Computed values

monoclinic Ga₂O₃, Li_Ga defect, charge 0, spin 1, on the Ga site with 4 O at a mean 1.84 Å, about C1 symmetry, nucleus: Ga with 4 O at 1.82 to 1.89 Å, 3.54 Å from the atom with the most spin | r2SCAN on HSE06 geometries (remark: the isotropic part lacks core polarization; in a test radical the isotropic part was over 25% off the all-electron value) | isotropic ⁶⁹Ga hyperfine coupling a -40.8 MHz | axial ⁶⁹Ga hyperfine coupling b (A∥ = a + 2b) 0.71 MHz